| formula | symmetry | case | functional | remark | result |
|---|---|---|---|---|---|
| SrLaAuS3 | Cmcm | - | r2SCAN + spin-orbit coupling | - | undoped conductivity over relaxation time (a, 900 K) 5.6e-05 ×10¹⁸ per Ω m s; undoped conductivity over relaxation time (b, 900 K) 3.1e-05 ×10¹⁸ per Ω m s; undoped conductivity over relaxation time (c, 900 K) 3.4e-05 ×10¹⁸ per Ω m s |
| Cs2RbMnH6 | I4/mmm | - | r2SCAN | - | magnetic moment 0.4 μB per atom |
| Ba6PtAs2 | C2/m | - | r2SCAN+rVV10 | - | magnetic moment 0.0 μB per atom |
| 14H-SiC | - | p-type conduction | HSE06 + spin-orbit coupling | - | Seebeck coefficient at 600 K (doping 1e+18 per cm³) 691 μV/K; Seebeck coefficient at 600 K (doping 1e+19 per cm³) 493 μV/K; Seebeck coefficient at 600 K (doping 1e+20 per cm³) 297 μV/K; Seebeck coefficient at 600 K (doping 1e+21 per cm³) 127 μV/K |
| Y2Mg2Fe | I4/mmm | - | r2SCAN | - | Curie Weiss temperature 717 K; fastest magnon speed 20 km/s; slowest magnon speed 14 km/s |
| CaTiTeO6 | P312 | Al on Ti's site, in the growth that favours it most | r2SCAN with HSE06 band edges | - | formation energy with Fermi level in mid gap 0.86 eV |
| ErIrGe | Pnma | - | r2SCAN | - | field gradient Vzz (Ir) 13.9 ×10²¹ V/m²; field gradient's asymmetry (Ir) 0.96; quadrupole coupling size (Ir) 275 MHz; highest NQR line (Ir) 157 MHz |
| Ta6Nb5 | C2/m | - | r2SCAN | - | width of hyperbolic range 0.00 eV |
| Ba2ZnHfS5 | Cmc21 | - | r2SCAN + spin-orbit coupling | The undoped crystal's own electrons and holes change the coefficient by 10 μV/K or more up to 10¹⁸ per cm³ at 900 K, and the second set's often at heavier doping and lower temperature too. Those values hang on the gap, and on giving electrons and holes the same relaxation time. r2SCAN usually makes a gap too narrow. HSE06 gives these bands a gap of 1.90 eV | undoped Seebeck coefficient (600 K) -690 μV/K |
| MgAl2TiO6 | R3 | F dopant on an O site (F_{O}), Wyckoff position 9b at (0.06, 0.7, 0.28), most favourable chemical potential limit for the defect | r2SCAN with HSE06 band edges | further charges may be stable | formation energy with Fermi level at valence band top (charge 0) 0.75 eV |
| Fe4IrGa | P4/mmm | 193Ir Mössbauer spectrum | r2SCAN | - | quadrupole splitting (Ir) -0.99 mm/s; field gradient Vzz (Ir) -6.44 ×10²¹ V/m²; field gradient's asymmetry (Ir) 0.00 |
| HfGeTe4 | Cmc21 | - | HSE06 + spin-orbit coupling | - | undoped Seebeck coefficient (300 K) 24 μV/K; undoped Seebeck coefficient (600 K) -6 μV/K; undoped Seebeck coefficient (900 K) -4 μV/K |